Computed values

HSE06 hybrid DFT predicts that YBaPI2 in P-6m2, hexagonal (pressurized to 6 GPa) has a calculated Eg of 1.04 eV.

r²SCAN+rVV10 predicts that Cd2TeSe in P4/mmm has a DOS within ~0.2 eV of EF of 0.211 states/eV per atom and a Fermi velocity averaged over the Fermi surface of 4.501 10⁵ m/s.